When F migration by the interstitial mechanism in NbB2 [P6/mmm] (in the slowest direction, along [001]) is calculated with RPBE + harmonic transition-state theory on rescaled r2SCAN geometries and vibrations (remark: not checked against measurements; the real crystal is probably full of vacancies, unlike this ideal one; most of the impurity would be trapped at vacancies, so a measured diffusivity would be lower), the common logarithm of the diffusion constant in m² s⁻¹ at 100 °C is -18.2, the common logarithm of the diffusion constant in m² s⁻¹ at 400 °C is -12.6, the common logarithm of the diffusion constant in m² s⁻¹ at 800 °C is -10.0, the Arrhenius activation energy Ea of diffusion at 400 °C is 0.93 eV and the log10 of the diffusion pre-exponential factor D0 (m²/s) at 400 °C is -5.7.
We ran PBEsol + harmonic transition-state theory on rescaled r2SCAN geometries and vibrations on O migration by the interstitial mechanism in WC [P-6m2] (in the slowest direction, nearly isotropic) (remark: not checked against measurements; a lower path may have been missed; most of the impurity would be trapped at vacancies, so a measured diffusivity would be lower) and found that its common logarithm of the diffusion constant in m² s⁻¹ at 100 °C is -43.0, its common logarithm of the diffusion constant in m² s⁻¹ at 400 °C is -26.3, its common logarithm of the diffusion constant in m² s⁻¹ at 800 °C is -18.6, its Arrhenius activation energy Ea of diffusion at 400 °C is 2.78 eV and its log10 of the diffusion pre-exponential factor D0 (m²/s) at 400 °C is -5.5.
When P_i migration in TiSi2 [Fddd, #70] (along [100], the direction of fastest diffusion (a ≤ b ≤ c), at the energy minimum P displaces one Si atom and sits on its lattice site) is calculated with r2SCAN+rVV10 + harmonic transition-state theory on rescaled r2SCAN geometries and vibrations (remark: not checked against measurements; the lowest interstitial has a host atom off its site, which may take a high barrier to reach; in the undisturbed crystal it would dissolve less, bind to vacancies more strongly and perhaps move faster; one saddle of the network is mostly a move of host atoms, with an assumed prefactor; an unconverged hop may be higher; most of the impurity would be trapped at vacancies, so a measured diffusivity would be lower), the common logarithm of the diffusion constant in m² s⁻¹ at 100 °C is -13.8, the common logarithm of the diffusion constant in m² s⁻¹ at 400 °C is -11.3, the common logarithm of the diffusion constant in m² s⁻¹ at 800 °C is -10.3 and the Arrhenius activation energy Ea of diffusion at 400 °C is 0.39 eV.
We ran r2SCAN + harmonic transition-state theory on I migration by the interstitial mechanism in NiAl [Pm-3m] (at rest I takes a site of Al and pushes that atom out) (remark: not checked against measurements; the lowest interstitial has a host atom off its site, which may take a high barrier to reach; the small cell strains the interstitial, raising its energy; the small cell strains the saddle, raising its energy; one saddle of the network is mostly a move of host atoms, with an assumed prefactor; most of the impurity would be trapped at vacancies, so a measured diffusivity would be lower; reaching this path from the most stable site may cost more) and found that its common logarithm of the diffusion constant in m² s⁻¹ at 100 °C is -17.1, its common logarithm of the diffusion constant in m² s⁻¹ at 400 °C is -13.1, its common logarithm of the diffusion constant in m² s⁻¹ at 800 °C is -11.3, its Arrhenius activation energy Ea of diffusion at 400 °C is 0.65 eV and its log10 of the diffusion pre-exponential factor D0 (m²/s) at 400 °C is -8.2.
We ran PBEsol + harmonic transition-state theory on rescaled r2SCAN geometries and vibrations on Ar_i migration in Ni2Si [Pnma, #62] (parallel to [010], the direction of highest diffusivity, at equilibrium Ar replaces one Si and pushes it off its site) (remark: not checked against measurements; the whole cell distorts with the interstitial, so it may depend much on the cell's size; the small cell strains the interstitial, raising its energy; the small cell strains the saddle, raising its energy; one hop wasn't confirmed by a DFT saddle, so a barrier may be higher; a lower path may have been missed; most of the impurity would be trapped at vacancies, so a measured diffusivity would be lower; reaching this path from the most stable site may cost more) and found that its common logarithm of the diffusion constant in m² s⁻¹ at 100 °C is -16.5, its common logarithm of the diffusion constant in m² s⁻¹ at 400 °C is -12.3, its common logarithm of the diffusion constant in m² s⁻¹ at 800 °C is -10.4, its Arrhenius activation energy Ea of diffusion at 400 °C is 0.68 eV and its log10 of the diffusion pre-exponential factor D0 (m²/s) at 400 °C is -7.2.
When B_i migration in Pd2Si [P-62m, #189] (along the axis of minimum mobility, little anisotropy) is calculated with r2SCAN + harmonic transition-state theory (remark: not checked against measurements), the common logarithm of the diffusion constant in m² s⁻¹ at 100 °C is -23.1, the common logarithm of the diffusion constant in m² s⁻¹ at 400 °C is -15.7, the common logarithm of the diffusion constant in m² s⁻¹ at 800 °C is -12.3, the Arrhenius activation energy Ea of diffusion at 400 °C is 1.23 eV and the log10 of the diffusion pre-exponential factor D0 (m²/s) at 400 °C is -6.5.
We ran r2SCAN+rVV10 + harmonic transition-state theory on rescaled r2SCAN geometries and vibrations on He_i migration in RhAl [Pm-3m, #221] (remark: not checked against measurements; most of the impurity would be trapped at vacancies, so a measured diffusivity would be lower) and found that its common logarithm of the diffusion constant in m² s⁻¹ at 100 °C is -12.4, its common logarithm of the diffusion constant in m² s⁻¹ at 400 °C is -9.6, its common logarithm of the diffusion constant in m² s⁻¹ at 800 °C is -8.3, its Arrhenius activation energy Ea of diffusion at 400 °C is 0.46 eV and its log10 of the diffusion pre-exponential factor D0 (m²/s) at 400 °C is -6.1.